Computed values

Task: estimate the PBE result for CrPtS4 (P2/m) (+1.5% uniaxial strain along [001], other dimensions held).
Answer: density of states within about 0.2 eV of the Fermi level 0.423 states/eV per atom, spin polarisation near the Fermi level 31.81 % and largest spin moment on one atom 2.947 μB

Task: estimate the MS2 result for Sr2ZrRuO6 (C2/m, #12).
Answer: density of states within about 0.2 eV of the Fermi level 0.265 states/eV per atom, spin polarisation near the Fermi level -100 % and largest spin moment on one atom 1.422 μB

Task: estimate the PBE result for NiAs-type chromium monoarsenide.
Answer: density of states within about 0.2 eV of the Fermi level 0.552 states/eV per atom, mean Fermi velocity 4.470 10⁵ m/s, spin polarisation near the Fermi level 26.39 % and largest spin moment on one atom 2.880 μB
As measured, CrAs (MnP type, Pnma) has an ordered moment of 1.7 μB (for Cr, double helical order).

Task: estimate the WC result for SrCd (Pm-3m, #221).
Answer: density of states within about 0.2 eV of the Fermi level 0.748 states/eV per atom and mean Fermi velocity 5.529 10⁵ m/s

Q: What does PBEsol give for TiCr4C5 (R-3m)?
A: The density of states within about 0.2 eV of the Fermi level is 0.767 states/eV per atom, the spin polarisation near the Fermi level is 42.02 % and the largest spin moment on one atom is 1.216 μB.

Task: estimate the PBE result for Fe2Co3Ni3 (P-4m2, #115).
Answer: density of states within about 0.2 eV of the Fermi level 0.779 states/eV per atom, spin polarisation near the Fermi level -57.22 % and largest spin moment on one atom 2.760 μB

Q: What does PBE give for BaPd2PSb (P4mm) (remark: doubtful)?
A: The density of states within about 0.2 eV of the Fermi level is 0.393 states/eV per atom.

Q: What does PW91 give for HfCr (P-6m2, #187)?
A: The density of states within about 0.2 eV of the Fermi level is 0.920 states/eV per atom, the mean Fermi velocity is 3.294 10⁵ m/s, the spin polarisation near the Fermi level is 27.29 % and the largest spin moment on one atom is 2.339 μB.

Q: What does PBEsol give for MgCuH3F (Amm2, #38)?
A: The density of states within about 0.2 eV of the Fermi level is 0.085 states/eV per atom, the shear modulus (Hill average) is 14.51 GPa and the Young's modulus (Hill average) is 38.68 GPa.

Q: What does PBE give for CrNbC2 (R-3m)?
A: The density of states within about 0.2 eV of the Fermi level is 0.523 states/eV per atom, the mean Fermi velocity is 3.725 10⁵ m/s, the spin polarisation near the Fermi level is 29.25 % and the largest spin moment on one atom is 1.843 μB.

Q: What does r2SCAN give for CoIr2RuSi4 (Pm, #6) (at 6 gigapascals)?
A: The density of states within about 0.2 eV of the Fermi level is 0.184 states/eV per atom, the spin polarisation near the Fermi level is -15.82 % and the largest spin moment on one atom is 0.596 μB.

Q: What does r2SCAN give for PbTi2SnS6 (P4/mmm) (remark: doubtful)?
A: The density of states within about 0.2 eV of the Fermi level is 0.188 states/eV per atom.

Task: estimate the PBEsol result for TiWRuAl2 (I4mm, #107) (+1% [100] uniaxial strain).
Answer: density of states within about 0.2 eV of the Fermi level 0.735 states/eV per atom and uniaxial stress, positive in tension 1.042 GPa

Task: estimate the LDA result for β-zirconium (Im-3m, #229).
Answer: density of states within about 0.2 eV of the Fermi level 1.807 states/eV per atom and mean Fermi velocity 4.013 10⁵ m/s

Task: estimate the r2SCAN result for RhCd2 (P4/mmm, #123) (under biaxial strain of +1.6% in the (001) plane, other dimensions fixed).
Answer: density of states within about 0.2 eV of the Fermi level 0.354 states/eV per atom and mean Fermi velocity 7.546 10⁵ m/s

Q: What does LDA give for CuGe2SnO5 (P3m1, #156) ((0001) plane strained biaxially by +0.5%)?
A: The density of states within about 0.2 eV of the Fermi level is 0.256 states/eV per atom, the spin polarisation near the Fermi level is -47.50 % and the largest spin moment on one atom is 0.155 μB.